CsCl-type CuZr / r2SCAN / square root of the Fermi-surface average of v_F²: 5.24 10⁵ m/s / plasma frequency along the a axis: 4.60 eV / plasma frequency along the b axis: 4.60 eV / ħω_p,c: 4.60 eV
NbSc (Pm-3m, No. 221) / r2SCAN / square root of the Fermi-surface average of v_F²: 4.81 10⁵ m/s / plasma frequency along the a axis: 5.14 eV / plasma frequency along the b axis: 5.14 eV / ħω_p,c: 5.14 eV
AgZn2Al (Pmm2) / r2SCAN / square root of the Fermi-surface average of v_F²: 11.09 10⁵ m/s / plasma frequency along the a axis: 6.90 eV / plasma frequency along the b axis: 7.65 eV / ħω_p,c: 6.40 eV
As₂PbSn₂ (R-3m, No. 166) / r2SCAN / square root of the Fermi-surface average of v_F²: 8.81 10⁵ m/s / plasma frequency along the a axis: 4.04 eV / plasma frequency along the b axis: 4.04 eV / ħω_p,c: 5.02 eV
zirconium monoboride (ZrB) (R-3m, No. 166) / r2SCAN / square root of the Fermi-surface average of v_F²: 4.95 10⁵ m/s / plasma frequency along the a axis: 4.33 eV / plasma frequency along the b axis: 4.33 eV / ħω_p,c: 2.05 eV
Au₅Si₃ (Pnc2, No. 30) / r2SCAN / square root of the Fermi-surface average of v_F²: 6.25 10⁵ m/s / plasma frequency along the a axis: 3.97 eV / plasma frequency along the b axis: 4.20 eV / ħω_p,c: 3.43 eV
YSi2 (P6/mmm) / r2SCAN / square root of the Fermi-surface average of v_F²: 7.79 10⁵ m/s / plasma frequency along the a axis: 7.85 eV / plasma frequency along the b axis: 7.85 eV / ħω_p,c: 5.37 eV
In₃Li₂Sn₃ (Imm2, No. 44) / r2SCAN / square root of the Fermi-surface average of v_F²: 8.11 10⁵ m/s / plasma frequency along the a axis: 4.10 eV / plasma frequency along the b axis: 3.92 eV / ħω_p,c: 4.01 eV
L12 titanium trialuminide / r2SCAN / square root of the Fermi-surface average of v_F²: 6.37 10⁵ m/s / plasma frequency along the a axis: 6.05 eV / plasma frequency along the b axis: 6.05 eV / ħω_p,c: 6.05 eV
Ta5AlGe2 (I4/mcm) / r2SCAN / square root of the Fermi-surface average of v_F²: 4.55 10⁵ m/s / plasma frequency along the a axis: 2.30 eV / plasma frequency along the b axis: 2.30 eV / ħω_p,c: 2.51 eV
IrPt₂Se₄ (R-3m, No. 166) / r2SCAN / square root of the Fermi-surface average of v_F²: 5.36 10⁵ m/s / plasma frequency along the a axis: 5.12 eV / plasma frequency along the b axis: 5.12 eV / ħω_p,c: 3.23 eV
BaSb₂Sc (P2₁/c, No. 14) / r2SCAN / square root of the Fermi-surface average of v_F²: 5.02 10⁵ m/s / plasma frequency along the a axis: 0.62 eV / plasma frequency along the b axis: 1.24 eV / ħω_p,c: 3.22 eV / maximum-to-median ratio of the three plasma frequency components, calculated with r2SCAN: 2.6